Computed values

Compound, Space group, Functional, Remark, Mean Ge-site bond distance (CN = 2) [Å]
B₂GeLuNi₂, "I4/mmm, #139", GGA-PBEsol, doubtful, 2.052